DFT results

TbS2 [P4/nmm] | r2SCAN | distance between nearest sulfur atoms 2.74 Å | Tb–S nearest-neighbor distance 2.84 Å
CoPd5P [#123] | r2SCAN | intensity reflection coefficient at 450 nm 59 % | intensity reflection coefficient at 550 nm 58 % | intensity reflection coefficient at 633 nm 59 % | intensity reflection coefficient at 650 nm 60 %
RbK2CrO4 [#42] | r²SCAN+U shifted to the HSE06 gap | computed optical absorption onset relative to E_g 1.63 eV | photon energy hν at the 10 per micron onset of direct absorption 4.18 eV | linear absorption coefficient (direct transitions, 589 nm) 0.00 per μm | ideal solar cell efficiency for a 0.5 μm thick absorber with direct absorption only 0.2 %
Li2CdNiF6 [#146] | r²SCAN+U | hole effective mass in the ab plane 26 mₑ | hole effective mass along c 14 mₑ
Mn3O2F4 [P21/c] | HSE06 | computed electronic band gap 0.6 eV
Rh2CuGa [#225] | r2SCAN | intensity reflection coefficient at 450 nm 52 % | intensity reflection coefficient at 550 nm 53 % | intensity reflection coefficient at 633 nm 54 % | intensity reflection coefficient at 650 nm 54 %
Ag5Au4Sn [C2/m] | r2SCAN | average atomic basin volume of silver from Bader analysis 16.7 Å³ | average atomic basin volume of gold from Bader analysis 19.5 Å³ | average atomic basin volume of tin from Bader analysis 18.7 Å³
Sc3Mn2Ge3 [P63/mcm] | r2SCAN | net spin moment 0.0 μB per atom
Ba3Bi2(PO4)4 [#15] | r²SCAN shifted to the HSE06 gap | long-wavelength index of refraction 1.80 | clamped-ion dielectric permittivity ε(∞) 3.22 | real refractive index (589 nm) 1.82 | optical birefringence (λ → ∞) 0.040 | birefringence at 589 nm 0.044 | Abbe number V_d 45
BaZnIn2Ge [#44] | r2SCAN | average atomic basin volume of barium from Bader analysis 28.2 Å³ | average atomic basin volume of zinc from Bader analysis 21.0 Å³ | average atomic basin volume of indium from Bader analysis 26.7 Å³ | average atomic basin volume of germanium from Bader analysis 28.0 Å³
NaMg2InSe4 [#121] | r²SCAN+rVV10 | V/N 28 Å^3/atom
HfTa4Nb [#164] | r2SCAN | hyperbolic window width 0.00 eV | interband ε_2 averaged over 800–2500 nm 23
Y2O2(CO3) [#63] | HSE06 | computed direct band gap 6.03 eV | bandgap calculated with spin–orbit coupling (SOC) 6.03 eV
AcMgIO6 [#149] | r2SCAN | average atomic basin volume of magnesium from Bader analysis 4.6 Å³ | average atomic basin volume of actinium from Bader analysis 22.8 Å³ | average atomic basin volume of iodine from Bader analysis 8.3 Å³ | average atomic basin volume of oxygen from Bader analysis 15.3 Å³
V3CrMn4 [#123] | r2SCAN | V/N 14 Å^3/atom
Li3NiIn2O6 [C2/m] | r²SCAN+U shifted to the HSE06 gap | long-wavelength index of refraction 2.08 | clamped-ion dielectric permittivity ε(∞) 4.34 | real refractive index (589 nm) 2.26 | optical birefringence (λ → ∞) 0.171 | birefringence at 589 nm 0.139 | photon energy hν at the 1 per micron onset of direct absorption 2.21 eV